Simulation summary

* C$_{4}$H$_{12}$P$_{10}$S$_{8}$ in P$\bar{1}$: r²SCAN+D3(BJ) (remark: doubtful) average ε$_{∞}$ 6.395, orientationally averaged refractive index in the long-wavelength limit 2.529
* Pd2 Sc7 Te2 in Imm2: PET-OMat-S (machine-learned potential) lowest zone-center optical phonon frequency (negative if imaginary) 66.85 cm⁻¹
* C4 N5 Se3 in P$\bar{1}$, under biaxial strain of -2% in the (001) plane: rVV10 theoretical E$_{gap}$ 0.0 eV
* Al1 Ga1 Zn8 in C2/m, (001) plane strained biaxially by -1.5%, remaining dimensions unchanged: r2SCAN average distance from each atom to its closest neighbor 2.630 angstrom, shortest bond length from Zn to its first coordination sphere 2.604 angstrom, distance from Zn to its farthest first-shell neighbor 2.811 angstrom
* Be1 Ca1 O2 in I$\bar{4}$2d: HSE06 second-order elastic constant C$_{33}$ 125.4 GPa, second-order elastic constant C$_{44}$ 84.98 GPa, ν$_{VRH}$ 0.344, isotropic aggregate V$_{P}$ 7.753 km/s, speed of sound (shear waves, polycrystal) 3.783 km/s, θ$_{D}$ from the mean sound velocity 584.1 K
* Y5N in R-3m: PET-OMAD-S (machine-learned potential) E$_{form}$ -0.6 eV atom⁻¹
* Ir2 Pd1 Ta3 in P4/mmm: MACE-MPA-0 (machine-learned potential) E$_{form}$ -0.5 eV atom⁻¹
* Ge6 Mo7 Zr4 in Im$\bar{3}$m: PBEsol density of states within about 0.4 eV of the Fermi energy 0.862 states/eV per atom
* Au1 Cu2 Sn4 in R$\bar{3}$m, at a pressure of 2.5 GPa: r2SCAN unit-cell parameter a 4.330 angstrom, length of lattice vector c 26.71 angstrom, ρ$_{calc}$ 9.177 g/cm3, average distance from each atom to its closest neighbor 2.692 angstrom, ⟨d$_{NN}$⟩ (Cu site, 8-fold coordination) 2.719 angstrom
* S5 Se1 Sn8 Te2 in P2/m: PBEsol E$_{form}$ -0.4 eV atom⁻¹
* AlZn2SbO6 in R3: MACE-MPA-0 (machine-learned potential) bulk modulus B 186 GPa
* Ag1 Pd5 Se1 in P4/mmm: HISS average volume per atom 16 Å³/atom